DFT results

At the r2SCAN level, RbIrS2 in P-3m1 (in the unit cell of KIrS2) shows a total (electronic + ionic) dielectric constant of 9.